Calculated properties

1. Ga1 Hg2 Li1 Se4 (I-4): r2SCAN+rVV10, averaged at 300 K mean hole mass 0.84 mₑ
2. sodium chromite (I4_1/amd): r2SCAN+U+rVV10, averaged at 300 K mean hole mass 3.71 mₑ
3. Bi2 Br2 Ca1 (R-3m): r2SCAN+rVV10, averaged at 300 K mean hole mass 0.37 mₑ
4. indium sulfide bromide (R3m): r2SCAN, averaged at 300 K mean hole mass 1.19 mₑ
5. SrGeI4 (P21/m): r2SCAN+rVV10, averaged at 300 K mean hole mass 3.09 mₑ
6. Cd1 Na1 Sb1 (Pnma): r2SCAN+rVV10, averaged at 300 K mean hole mass 0.49 mₑ
7. Cd1 O6 Pt3 (Cmmm): a calculation of effective masses (r2SCAN on HSE06's structure, without spin-orbit coupling) mean hole mass 0.84 mₑ, density-of-states mass of the electrons 4.38 mₑ, electron mass in the lightest direction 1.90 mₑ, electron mass in the heaviest direction 3.94 mₑ, electrons' distance to the next band at their edge 0.59 eV, density-of-states mass of the holes 6.51 mₑ
8. Cu1 I1 Te2 (P2_1/c): r2SCAN+rVV10, averaged at 300 K mean hole mass 1.48 mₑ